First-principles data

formula	space group	method	remark	mixing enthalpy with respect to Cmcm La3NbO7 and Cmcm Y3NbO7 [meV atom⁻¹]
LaY5Nb2O14	C2/m, #12	DFT (PBE)	doubtful: it includes the strain energy of another functional's geometry	-16.91